Computed values

Compound & Symmetry & Case & Method & Calculated maximum gap around the Fermi energy [eV] & Calculated energy separation between the highest filled and lowest empty states [eV] \\
\hline
MgZn$_{5}$S$_{3}$Se$_{3}$ & Cm & neutral missing sulfur atom (next to 4 Zn), supercell of 36 atoms & r2SCAN0 & 3.749 & 3.749 \\
Sr$_{4}$OCl$_{6}$ & P6$_{3}$mc & - & DD-r2SCANH & 7.918 & 7.918 \\